crystal & case & functional & remark & net areal density of Ru atoms added per cycle at 100 °C [atoms/nm²] & net areal density of Ru atoms added per cycle at 200 °C [atoms/nm²] \\
\hline
Ru(dmbd)(CO)₃/O₂ thermal ALD process for Ru on Ru(10-11) & doses: 10 Pa for 2 s then 100 Pa for 10 s, with 5 s purges, dmbd: 2,3-dimethylbutadiene & a mean-field microkinetic model on optB88-vdW//rev-vdW-DF2 (worse than guessing on published processes) & this model missed its lab check; the precursor already loosens a ligand as it lands; the model has no sink for the precursor's carbon, so any that stays limits growth; saturation is unsure, as dense layers rebuild the surface; no growth of Ru, with solid RuO2 favoured; that may be false, as this functional puts deposition too far uphill & 0.00 & 0.00 \\